At the transition-state theory on HSE06-D3(BJ)//r2SCAN+rVV10 level, the reaction Ru(tmm)(CO)3 → Ru(tmm)(CO)2* + CO (Ru(tmm)(CO)3 = tricarbonyl(trimethylenemethane)ruthenium) at a full inhibitor layer of aniline (bound by aniline + OH* → C6H6N* + H2O; 3.6 per nm²), less one molecule per cell, on model of the native oxide film on cobalt, wurtzite CoO(0001) with bridging OH at a surface density of 5.7 nm⁻² (1.40 nm² supercell, gas pressure 10 Pa) (remark: not checked against measurements; from a constrained structure, not a true saddle; other bonds change too; with estimated vibrations) shows a log10(net TOF / s⁻¹) at 150 °C, without competing reactions of -17.7, a log10(net TOF / s⁻¹) at 250 °C, without competing reactions of -14.5 and a log10(net TOF / s⁻¹) at 350 °C, without competing reactions of -12.2. According to optB88-vdW//r2SCAN+rVV10, H2 adsorbed on disordered RuO2 layer on Ru(0001), with 3.8 OH per nm² (a model of ruthenium's native oxide), carrying the product of O-H* + RuO4 → O-RuO3(OH)* (slab cell with a surface area of 1.57 nm²) (remark: not checked against measurements; its electronic state is in doubt; one patch of a glass that a learned potential made; the reference surface relaxed to a lower form) has a molecular E$_{ads}$, negative for exothermic adsorption of 0.01 eV. According to transition-state theory on optB88-vdW//r2SCAN+rVV10, the reaction [C4H9S]* + W(CO)6 → [C4H9S]W(CO)5* + CO at a full inhibitor layer of butanethiol (bound by BuSH → C4H9S* + ½ H2; 6.1 per nm²), less one molecule per cell, on clean W(110) (1.48 nm² supercell, gas pressure 10 Pa) (remark: not checked against measurements; from a constrained structure, not a true saddle; the reference layer relaxed to a lower form; the top may be a constrained point on the way into the layer; with estimated vibrations) has a log10(net TOF / s⁻¹) at 150 °C, without competing reactions of -18.8, a log10(net TOF / s⁻¹) at 250 °C, without competing reactions of -15.9 and a log10(net TOF / s⁻¹) at 350 °C, without competing reactions of -13.9. According to transition-state theory on rev-vdW-DF2//r2SCAN+rVV10, the reaction [C2H5O]* + HfCl4 → Cl* + [C2H5O]HfCl3 at a full inhibitor layer of ethanol (bound by EtOH + OH* → C2H5O* + H2O; 3.4 per nm²), less one molecule per cell, on amorphous MoO$_{3}$ slab with a surface OH density of 4.1 per nm², modeling the native oxide on molybdenum (1.46 nm² supercell, gas pressure 10 Pa) (remark: not checked against measurements; in the adsorbed product the ligand only bridges to the surface; no saddle was found; one patch of a glass that a learned potential made; other bonds change too; the product can fall back, so it assumes a further step that takes 1 s; the products lie above the transition state; with estimated vibrations) has a log10(net TOF / s⁻¹) at 150 °C, without competing reactions of 2.2, a log10(net TOF / s⁻¹) at 250 °C, without competing reactions of 4.0 and a log10(net TOF / s⁻¹) at 350 °C, without competing reactions of 4.0. According to HSE06-D3(BJ)//r2SCAN+rVV10, the reaction O-H* + Mo(MeCp)(CO)2(NO) → O-Mo(CO)2(NO)* + MeCpH (Mo(MeCp)(CO)2(NO) = dicarbonyl(methylcyclopentadienyl)(nitrosyl)molybdenum) at a full inhibitor layer of (dimethylamino)trimethylsilane (bound by SiMe3(NMe2) + H* → SiC3H9* + C2H7N; 2.8 per nm²), less one molecule per cell, on amorphous SiO$_{2}$ with 4.1 OH per 100 Å² of surface (slab cell with a surface area of 1.45 nm²) (remark: not checked against measurements; includes a rearrangement of the surface; one patch of a glass that a learned potential made; the slab has a lower form) has a reaction energy from the separated reactants to the adsorbed products of 0.09 eV. According to r2SCAN+rVV10, dicobalt hexacarbonyl tert-butylacetylene adsorbed on clean Co(0001) (slab cell with a surface area of 1.47 nm²) has a μ$_{cell}$(after adsorption) − μ$_{cell}$(before adsorption), positive for the positive end outward of 0.12 e Å, a work function change upon adsorption of -0.14 eV, a ZPE correction to E$_{ads}$ of -0.19 eV and an entropy of adsorption in the harmonic approximation at 250 °C and 1 bar of -259 J/(mol K). At the r2SCAN+rVV10 level, the reaction Si-H* + MoCl5 → Si-Cl* + MoHCl4 on fully H-covered 4H-SiC(0001) with one adatom on each top Si site (slab cell with a surface area of 0.98 nm²) (remark: not checked against measurements; on the hexagonally stacked one of this polytype's two terraces) shows a reaction energy from the separated reactants to the adsorbed products of -0.70 eV, a reaction energy including product desorption, relative to the separated reactants of -0.32 eV and a desorption energy E$_{des}$ of the gas-phase product of 0.38 eV. At the rev-vdW-DF2//r2SCAN+rVV10 level, the reaction Ru(dmpd)* + H2 → RuH* + Hdmpd on β-Si3N4(0001) with 6.0 OH and 6.0 NH per nm², carrying the product of O-H* + Ru(dmpd)2 → O-Ru(dmpd)* + Hdmpd (slab cell with a surface area of 1.50 nm²) (remark: not checked against measurements; a spin crossing wasn't calculated; the precursor's own reaction is doubtful; the saddle may be that of another motion; the slab has a lower form) shows a transition-state energy relative to the adsorbed state of 0.41 eV and an apparent activation energy relative to the separated reactants of 0.21 eV. According to transition-state theory on rev-vdW-DF2//r2SCAN+rVV10, (ethylcyclopentadienyl)(pyrrolyl)ruthenium adsorbed on clean Pt(111) (slab cell with a surface area of 1.07 nm²) (remark: this method missed its lab check on desorption; a lower, reacted state exists; its electronic state is in doubt) has an Arrhenius activation energy of molecular desorption at 250 °C of 1.86 eV, a log10 of the molecular desorption rate constant in s⁻¹ at 150 °C of -3.7, a log10 of the molecular desorption rate constant in s⁻¹ at 250 °C of 0.6, a log10 of the molecular desorption rate constant in s⁻¹ at 350 °C of 3.4 and a log10 of the molecular desorption rate constant in s⁻¹ at 450 °C of 5.5. At the transition-state theory on optB88-vdW//r2SCAN+rVV10 (no better than guessing on published processes) level, the initial uptake of methoxo(methyl)bis(methylcyclopentadienyl)hafnium with no inhibitor on bare Cu(111) versus amorphous Si2N2O with 1.7 NH2, 3.4 OH and 3.4 NH per nm² (P$_{prec}$ = 10 Pa) (remark: r2SCAN+rVV10 missed its lab check on sticking probabilities; first steps on ideal surfaces, not a film's selectivity; one patch of a glass that a learned potential made; the limits are for a further step that takes 1 s or no time; the slab has a lower form; this approach missed its lab check on selectivity; uptake on Cu(111) may be too high) shows a lower bound on the base-10 logarithm of the uptake rate on Cu(111) relative to Si$_{2}$N$_{2}$O at 150 °C of -9.9, a lower bound on the base-10 logarithm of the uptake rate on Cu(111) relative to Si$_{2}$N$_{2}$O at 250 °C of -8.1, a lower bound on the base-10 logarithm of the uptake rate on Cu(111) relative to Si$_{2}$N$_{2}$O at 350 °C of -6.8, an upper estimate of log10 of the uptake rate on Cu(111) relative to Si$_{2}$N$_{2}$O at 150 °C of -1.7, an upper estimate of log10 of the uptake rate on Cu(111) relative to Si$_{2}$N$_{2}$O at 250 °C of -1.5 and an upper estimate of log10 of the uptake rate on Cu(111) relative to Si$_{2}$N$_{2}$O at 350 °C of -1.2. At the transition-state theory on r2SCAN+rVV10 level, the reaction MoO2Cl2 → MoO2Cl* + Cl* at a full inhibitor layer of aniline (bound by aniline → C6H6N* + ½ H2; 3.9 per nm²) on bare c-TaN(100) (distorted) (1.54 nm² supercell, gas pressure 10 Pa) (remark: not checked against measurements; a surface atom is drawn up, over an unknown barrier; from a constrained structure, not a true saddle; its electronic state is in doubt; the adsorbed precursor is ionized, so this holds only at about one per cell; the ideal slab's distortion is peculiar to this cell; the top may be a constrained point on the way into the layer; with estimated vibrations) shows a log10 of the prefactor of the reaction from the adsorbed state in s⁻¹ at 400 °C of 12.2 and a log10 of the rate constant from the adsorbed state in s⁻¹ at 400 °C of 6.3. According to optB88-vdW//r2SCAN+rVV10, tricarbonyl(trimethylenemethane)ruthenium adsorbed on a full inhibitor layer of 1-octanethiol (bound by OctSH → C8H17S* + ½ H2; 5.7 per nm²), less one molecule per cell, on clean Ru(0001) (slab cell with a surface area of 1.57 nm²) (remark: not checked against measurements; the reference layer relaxed to a lower form) has a molecular E$_{ads}$, negative for exothermic adsorption of -0.47 eV. At the transition-state theory on optB88-vdW//r2SCAN+rVV10 level, bis(ethylcyclopentadienyl)ruthenium adsorbed on wurtzite ZnO(0001) surface hydroxylated with 5.6 OH/nm² at bridging sites (1.08 nm² supercell, gas pressure 10 Pa) (remark: not checked against measurements; the polar slab has an unscreened field) shows a log10 θ$_{mol}$,eq (fractional, non-reactive) at 250 °C of -3.0. According to ωB97M-V//r2SCAN+rVV10, tricarbonyl(trimethylenemethane)ruthenium adsorbed on a full inhibitor layer of (dimethylamino)trimethylsilane (bound by SiMe3(NMe2) + H* → SiC3H9* + C2H7N; 3.1 per nm²), less one molecule per cell, on hydroxylated monoclinic HfO$_{2}$($\bar{1}$11) slab with a terminal OH density of 2.3 nm⁻² and a bridging OH density of 2.3 nm⁻² (slab cell with a surface area of 1.31 nm²) (remark: not checked against measurements; the reference layer relaxed to a lower form) has a molecular E$_{ads}$, negative for exothermic adsorption of -0.71 eV. At the r2SCAN+rVV10 level, the reaction Ru(C5H5)* + H2 → RuH(C5H5)* + H* (with that H on an atom that held the fragment) on amorphous Al$_{2}$O$_{3}$, 7.2 OH per nm², after the RuCp2 reaction O-H* + RuCp2 → O-Ru(C$_{5}$H$_{5}$)* + CpH (slab cell with a surface area of 1.11 nm²) (remark: not checked against measurements; one patch of a glass that a learned potential made; the slab has a lower form) shows an apparent activation energy relative to the separated reactants of 0.82 eV and a reaction energy from the separated reactants to the adsorbed products of 0.13 eV. At the optB88-vdW//r2SCAN+rVV10 level, MoO2Cl2 adsorbed on a full inhibitor layer of butanethiol (bound by BuSH → C4H9S* + ½ H2; 6.5 per nm²), less one molecule per cell, on clean NiAl (110) facet (slab cell with a surface area of 0.92 nm²) (remark: not checked against measurements; it binds more strongly between the inhibitors; the adsorbed precursor is ionized, so this holds only at about one per cell; the reference layer relaxed to a lower form) shows a molecular E$_{ads}$, negative for exothermic adsorption of -0.98 eV.